With r2SCAN, we obtain for Se_S at the (111) intrinsic stacking fault in zinc sulfide (ZnS) (space group F-43m, No. 216) (net charge 0 e) a Bader charge on Se at the site closest to the fault plane of -0.85 e, a nearest-neighbour distance of Se at the site closest to the fault plane of 2.426 Å, a Q_Bader(Se), far from the fault of -0.85 e, a d_NN(Se) far from the fault of 2.423 Å and a V_rel (far from the fault) of 5.9 Å³.